DFT results

PW91 predicts that the (010) surface of TaNbAsP (space group Imm2) (5.2 Å film) (remark: doubtful: it includes the strain energy of another functional's geometry) has a surface energy σ of 2.51 J m-2.
PBEsol predicts that ScGaAlN<sub>3</sub> (space group Imm2) has a theoretical lowest direct band-gap energy E<sub>dir</sub> of 1.994 eV.
PET-OMat-S+D3(BJ) (machine-learned potential) gives beta-indium monoselenide a volume of 29.5 A^3/atom.
LDA gives MoReSn<sub>2</sub>S<sub>8</sub> (space group P3m1) a density of states within about 0.4 eV of the Fermi energy of 0.249 states/eV per atom.
r2SCAN gives Pb<sub>Cr</sub> in copper chromium disulfide (space group R3m) (1 in 7) an a of 3.589 Å, a unit cell dimension c of 18.31 Å, an average of the 7 shortest interatomic distances from the doping site of 2.788 Å and a change in average atomic volume of 4.253 %.
PET-OMat-S (machine-learned potential) predicts that Zr<sub>2</sub>SnPtS<sub>8</sub> (space group C2/m) (remark: doubtful: it includes the strain energy of another functional's geometry) has an energy relative to the composition-weighted average of ZrPtS<sub>4</sub> and ZrSnS<sub>4</sub> in their P2/m forms of 0.780 meV/atom.
PBE gives the (110) surface of cubic K2SiF6 (space group Fm-3m) (11.5 Å film) (remark: doubtful: it includes the strain energy of another functional's geometry) a surface energy σ of 0.34 J m-2.
PBE gives a (11-20)-oriented surface of LaY (space group R3m) (5.5 Å film) a density of states within about 0.2 eV of the Fermi energy of 2.127 states/eV per atom.
PBE predicts that InSc<sub>2</sub>AlO<sub>6</sub> (space group R3) has a ρ of 4.764 g/cm3, a nearest-neighbor distance averaged over all atoms of 1.998 Å, an a of 5.286 Å, a unit cell dimension c of 14.16 Å and an average distance between Sc and its 6 nearest neighbours of 2.143 Å.
PBEsol gives a (11-20)-oriented surface of SrSnMoO<sub>6</sub> (space group P312) (8.0 Å film) a surface energy σ of 0.86 J m-2.
PET-OMAD-S (machine-learned potential) gives neutral V<sub>Al</sub> (site 1 of 2) in LaYAl<sub>6</sub> (space group P-6m2) (48-atom cell, from the pure elements) a formation energy E<sub>f</sub> of 1.08 eV.
HSE06@PBE gives a (110)-oriented surface of zinc blende tin carbide (5.4 Å film, hydrogen-capped) a theoretical lowest direct band-gap energy E<sub>dir</sub> of 3.315 eV.
r2SCAN predicts that a (11-20)-oriented surface of InAu<sub>2</sub>Bi (space group P-6m2) (6.6 Å film) has a WF of 4.40 eV.
PBEsol gives In<sub>Mo</sub> in a sheet of ordered W<sub>0.5</sub>Mo<sub>0.5</sub>S<sub>2</sub> (under +1% of biaxial strain in its plane, 16.7% In) an electron affinity χ of 5.38 eV.
TPSS predicts that neutral As<sub>Sb</sub> in GaAlAsSb (space group P3m1) (36-atom cell, from the pure elements) (remark: doubtful: it includes the strain energy of another functional's geometry) has a formation energy E<sub>f</sub> of -0.65 eV.
PBE predicts that a (110)-oriented surface of cubic indium nitride (10.7 Å film) has a nearest-neighbor distance averaged over all atoms of 2.146 Å, a distance between the top and bottom atomic planes of the slab of 9.034 Å and a smallest interatomic separation of 2.086 Å.
PBEsol gives the (11-20) surface of α-GeTe (space group R3m) (8.4 Å film) (remark: doubtful: it includes the strain energy of another functional's geometry) a surface energy σ of 0.41 J m-2.
In the lab, Al2O3 (amorphous) shows an electron affinity of 3 eV. HSE06 gives a (100)-oriented surface of theta-aluminum oxide (5.8 Å film) an electron affinity χ of 2.29 eV.
SevenNet-0 (machine-learned potential) predicts that neutral V<sub>Ba</sub> in BaHg (space group Pm-3m) (32-atom cell, Ba-rich) has a formation energy E<sub>f</sub> of 1.19 eV.
PBE gives neutral V<sub>Be</sub> in bromellite (beryllium oxide) (under +2.4% of biaxial strain in the (0001) plane, 36-atom cell) a total spin moment per cell of 2 μ_B and a largest local spin magnetic moment μ<sub>spin</sub> of 0.333 μ_B.
PBE predicts that Ga<sub>5</sub>P<sub>2</sub>NAs<sub>2</sub> (space group Pm) has a theoretical energy band gap of 0.00 eV.
When bulk SiC (β (cubic, 3C), F-43m) is measured, the band gap is 2.3 eV. HSE06@PBE gives a (110)-oriented surface of 3C-silicon carbide (space group F-43m) (6.2 Å film, hydrogen-capped) a theoretical energy band gap of 3.43 eV.
PBE predicts that the (100) surface of TaNiAl2 (space group I-4m2) (7.6 Å film) has a surface energy σ of 1.87 J m-2.
revPBE predicts that a sheet of LaYGeI2 (space group R3m) (1 layer) (remark: doubtful) has an E<sub>vac</sub> − E<sub>VBM</sub> of 4.69 eV.